Zr2TiNi3PdAs4 [Pm] by HSE06 + spin-orbit coupling => intrinsic charge-carrier density (ni, 300 K) 1.9e+20 per cm³, intrinsic charge-carrier density (ni, 600 K) 2.5e+20 per cm³, intrinsic charge-carrier density (ni, 900 K) 3.8e+20 per cm³
BaSr2Sb2 [P-3m1] by r2SCAN + spin-orbit coupling (remark: The undoped crystal's own electrons and holes change the coefficient by 10 μV/K or more up to 10¹⁸ per cm³ at 900 K, and the second set's often at heavier doping and lower temperature too. Those values hang on the gap, and on giving electrons and holes the same relaxation time. r2SCAN usually makes a gap too narrow. HSE06 gives these bands a gap of 1.58 eV) => intrinsic charge-carrier density (ni, 900 K) 5e+16 per cm³
yttrium chloride (Y₂Cl₃) [C2/m] by r2SCAN + spin-orbit coupling (remark: The undoped crystal's own electrons and holes change the coefficient by 10 μV/K or more up to 10¹⁸ per cm³ at 600 K and up to 10²⁰ at 900 K, and the second set's often at heavier doping and lower temperature too. Those values, of which some even have their sign reversed, hang on the gap, and on giving electrons and holes the same relaxation time. r2SCAN usually makes a gap too narrow. HSE06 gives these bands a gap of 1.22 eV) => intrinsic charge-carrier density (ni, 600 K) 2.1e+17 per cm³, intrinsic charge-carrier density (ni, 900 K) 6e+18 per cm³
titanium nickel bismuth antimonide (Ti₃Ni₄Bi₂Sb₂) [I4̄2m] by r2SCAN + spin-orbit coupling (remark: The undoped crystal's own electrons and holes change the coefficient by 10 μV/K or more up to 10¹⁹ per cm³ at 600 K and up to 10²⁰ at 900 K, and the second set's often at heavier doping and lower temperature too. Those values, of which some even have their sign reversed, hang on the gap, and on giving electrons and holes the same relaxation time. HSE06 gives these bands a gap of 0.63 eV) => intrinsic charge-carrier density (ni, 300 K) 1.4e+15 per cm³, intrinsic charge-carrier density (ni, 600 K) 9.8e+17 per cm³, intrinsic charge-carrier density (ni, 900 K) 1.3e+19 per cm³
bismuth magnesium oxide (BiMgO₃) [R3] by r2SCAN + spin-orbit coupling (remark: The undoped crystal's own electrons and holes change the coefficient by 10 μV/K or more up to 10¹⁸ per cm³ at 900 K, and the second set's often at heavier doping and lower temperature too. Those values hang on the gap, and on giving electrons and holes the same relaxation time. r2SCAN usually makes a gap too narrow. HSE06 gives these bands a gap of 1.97 eV) => intrinsic charge-carrier density (ni, 900 K) 2.1e+17 per cm³
ordered Hg₀.₅Cd₀.₅Te [I4̄2d] by HSE06 + spin-orbit coupling => intrinsic charge-carrier density (ni, 300 K) 1.7e+14 per cm³, intrinsic charge-carrier density (ni, 600 K) 5.7e+16 per cm³, intrinsic charge-carrier density (ni, 900 K) 5.4e+17 per cm³
copper platinum sulfide (CuPt₂S₄) [P2/m] by HSE06 + spin-orbit coupling => intrinsic charge-carrier density (ni, 600 K) 4.4e+15 per cm³, intrinsic charge-carrier density (ni, 900 K) 3e+17 per cm³
antiperovskite Rb3AuO [Pm-3m] by HSE06 + spin-orbit coupling => intrinsic charge-carrier density (ni, 600 K) 2.8e+16 per cm³, intrinsic charge-carrier density (ni, 900 K) 1.1e+18 per cm³
strontium zinc phosphide (Sr₂ZnP₂) [Cmc2₁] by r2SCAN + spin-orbit coupling => intrinsic charge-carrier density (ni, 600 K) 4.8e+14 per cm³, intrinsic charge-carrier density (ni, 900 K) 4.6e+16 per cm³
zinc tin arsenide (ZnSnAs₂) [R3m] by HSE06 + spin-orbit coupling => intrinsic charge-carrier density (ni, 300 K) 8.5e+17 per cm³, intrinsic charge-carrier density (ni, 600 K) 4.4e+18 per cm³, intrinsic charge-carrier density (ni, 900 K) 1.2e+19 per cm³
ordered Mg₀.₆Hg₀.₄Se [I4̄m2] by HSE06 + spin-orbit coupling => intrinsic charge-carrier density (ni, 900 K) 7.6e+15 per cm³
intermetallic BaHgSn [P6₃/mmc] by r2SCAN + spin-orbit coupling (remark: The undoped crystal's own electrons and holes change the coefficient by 10 μV/K or more up to 10²⁰ per cm³ at 300 K, up to 10²⁰ at 600 K and up to 10²⁰ at 900 K, and the second set's often at heavier doping and lower temperature too. Those values, of which some even have their sign reversed, hang on the overlap, and on giving electrons and holes the same relaxation time. r2SCAN can close a real gap. HSE06 gives these bands no gap) => intrinsic charge-carrier density (ni, 300 K) 5.8e+19 per cm³, intrinsic charge-carrier density (ni, 600 K) 9.6e+19 per cm³, intrinsic charge-carrier density (ni, 900 K) 1.5e+20 per cm³
BaSe₂S [P4̄2₁m] by HSE06 + spin-orbit coupling => intrinsic charge-carrier density (ni, 900 K) 1.7e+15 per cm³
bismuth indium sulfide (BiInS₃) [Pnma] by r2SCAN + spin-orbit coupling => intrinsic charge-carrier density (ni, 900 K) 3.3e+16 per cm³
gallium aluminum telluride (GaAl₂Te₃) [C2/m] by HSE06 + spin-orbit coupling => intrinsic charge-carrier density (ni, 900 K) 8.5e+14 per cm³
YPSe₄ [P1̄] by r2SCAN + spin-orbit coupling => intrinsic charge-carrier density (ni, 900 K) 3.5e+16 per cm³
L12 YAl3 [Pm-3m] by r2SCAN + spin-orbit coupling (remark: The undoped crystal's own electrons and holes change the coefficient by 10 μV/K or more up to 10²¹ per cm³ at 300 K, up to 10²¹ at 600 K and up to 10²¹ at 900 K, and the second set's often at heavier doping and lower temperature too. Those values, of which some even have their sign reversed, hang on the overlap, and on giving electrons and holes the same relaxation time. r2SCAN can close a real gap. HSE06 gives these bands no gap) => intrinsic charge-carrier density (ni, 300 K) 5.5e+21 per cm³, intrinsic charge-carrier density (ni, 600 K) 5.5e+21 per cm³, intrinsic charge-carrier density (ni, 900 K) 5.5e+21 per cm³
cesium platinum carbide (Cs₂PtC₂) [P3̄m1] by r2SCAN + spin-orbit coupling (remark: The undoped crystal's own electrons and holes change the coefficient by 10 μV/K or more up to 10¹⁸ per cm³ at 900 K, and the second set's often at heavier doping and lower temperature too. Those values hang on the gap, and on giving electrons and holes the same relaxation time. r2SCAN usually makes a gap too narrow. HSE06 gives these bands a gap of 1.53 eV) => intrinsic charge-carrier density (ni, 600 K) 1.1e+16 per cm³, intrinsic charge-carrier density (ni, 900 K) 4.9e+17 per cm³
barium lanthanum silver sulfide (Ba₂LaAg₅S₆) [C2/m] by r2SCAN + spin-orbit coupling => intrinsic charge-carrier density (ni, 900 K) 3.7e+15 per cm³
Ag₃SiP₇ [P2₁/m] by HSE06 + spin-orbit coupling => intrinsic charge-carrier density (ni, 600 K) 6.1e+15 per cm³, intrinsic charge-carrier density (ni, 900 K) 2.8e+17 per cm³
HfTi₂Ni₂Pd₂As₄ [Pm] by HSE06 + spin-orbit coupling => intrinsic charge-carrier density (ni, 300 K) 1.2e+20 per cm³, intrinsic charge-carrier density (ni, 600 K) 2e+20 per cm³, intrinsic charge-carrier density (ni, 900 K) 3.3e+20 per cm³
barium silver selenide (BaAg₂Se₂) [P3̄m1] by r2SCAN + spin-orbit coupling (remark: The undoped crystal's own electrons and holes change the coefficient by 10 μV/K or more up to 10¹⁸ per cm³ at 900 K, and the second set's often at heavier doping and lower temperature too. Those values hang on the gap, and on giving electrons and holes the same relaxation time. r2SCAN usually makes a gap too narrow. HSE06 gives these bands a gap of 1.50 eV) => intrinsic charge-carrier density (ni, 600 K) 6.5e+14 per cm³, intrinsic charge-carrier density (ni, 900 K) 4.4e+16 per cm³
copper mercury tin sulfide (Cu₂HgSnS₄) [Pmn2₁] by HSE06 + spin-orbit coupling => intrinsic charge-carrier density (ni, 600 K) 1.4e+16 per cm³, intrinsic charge-carrier density (ni, 900 K) 3.3e+17 per cm³
bismuth indium sulfide (Bi₃InS₆) [R3m] by HSE06 + spin-orbit coupling => intrinsic charge-carrier density (ni, 600 K) 1.3e+16 per cm³, intrinsic charge-carrier density (ni, 900 K) 3.8e+17 per cm³
barium copper sulfide (BaCu₂S₂) [Pnma] by r2SCAN + spin-orbit coupling => intrinsic charge-carrier density (ni, 900 K) 4.5e+16 per cm³
barium gallium hydride (BaGa₂H₂) [P3̄m1] by r2SCAN + spin-orbit coupling (remark: The undoped crystal's own electrons and holes change the coefficient by 10 μV/K or more up to 10²⁰ per cm³ at 300 K, up to 10²⁰ at 600 K and up to 10²⁰ at 900 K, and the second set's often at heavier doping and lower temperature too. Those values, of which some even have their sign reversed, hang on the overlap, and on giving electrons and holes the same relaxation time. r2SCAN can close a real gap. HSE06 gives these bands no gap) => intrinsic charge-carrier density (ni, 300 K) 1.2e+20 per cm³, intrinsic charge-carrier density (ni, 600 K) 1.3e+20 per cm³, intrinsic charge-carrier density (ni, 900 K) 1.6e+20 per cm³
rhombohedral Sb₂Te₃ [R3̄m] by r2SCAN + spin-orbit coupling (remark: The undoped crystal's own electrons and holes change the coefficient by 10 μV/K or more up to 10¹⁸ per cm³ at 300 K, up to 10¹⁹ at 600 K and up to 10²⁰ at 900 K, and the second set's often at heavier doping and lower temperature too. Those values hang on the gap, and on giving electrons and holes the same relaxation time. r2SCAN usually makes a gap too narrow. HSE06 gives these bands a gap of 0.05 eV) => intrinsic charge-carrier density (ni, 300 K) 4.7e+17 per cm³, intrinsic charge-carrier density (ni, 600 K) 6.7e+18 per cm³, intrinsic charge-carrier density (ni, 900 K) 2.5e+19 per cm³
Bi4Se3S3 [Pmc21] by HSE06 + spin-orbit coupling => intrinsic charge-carrier density (ni, 600 K) 2e+15 per cm³, intrinsic charge-carrier density (ni, 900 K) 1.6e+17 per cm³
ordered CdSn₀.₅Ge₀.₅P₂ [I4̄] by r2SCAN + spin-orbit coupling (remark: The undoped crystal's own electrons and holes change the coefficient by 10 μV/K or more up to 10¹⁸ per cm³ at 900 K, and the second set's often at heavier doping and lower temperature too. Those values hang on the gap, and on giving electrons and holes the same relaxation time. r2SCAN usually makes a gap too narrow. HSE06 gives these bands a gap of 1.44 eV) => intrinsic charge-carrier density (ni, 600 K) 5.9e+14 per cm³, intrinsic charge-carrier density (ni, 900 K) 3.8e+16 per cm³
tungsten molybdenum sulfide (WMo₂S₆) [P3m1] by HSE06 + spin-orbit coupling => intrinsic charge-carrier density (ni, 900 K) 1.7e+16 per cm³
LaMg3As3 [P63/mmc] by r2SCAN + spin-orbit coupling (remark: The undoped crystal's own electrons and holes change the coefficient by 10 μV/K or more up to 10¹⁸ per cm³ at 900 K, and the second set's often at heavier doping and lower temperature too. Those values hang on the gap, and on giving electrons and holes the same relaxation time. r2SCAN usually makes a gap too narrow. HSE06 gives these bands a gap of 1.20 eV) => intrinsic charge-carrier density (ni, 600 K) 7.6e+15 per cm³, intrinsic charge-carrier density (ni, 900 K) 4.1e+17 per cm³
CuInTeS [Cc] by r2SCAN + spin-orbit coupling (remark: The undoped crystal's own electrons and holes change the coefficient by 10 μV/K or more up to 10¹⁸ per cm³ at 600 K and up to 10¹⁹ at 900 K, and the second set's often at heavier doping and lower temperature too. Those values, of which some even have their sign reversed, hang on the gap, and on giving electrons and holes the same relaxation time. r2SCAN usually makes a gap too narrow. HSE06 gives these bands a gap of 1.00 eV) => intrinsic charge-carrier density (ni, 300 K) 1.1e+15 per cm³, intrinsic charge-carrier density (ni, 600 K) 2.3e+17 per cm³, intrinsic charge-carrier density (ni, 900 K) 2e+18 per cm³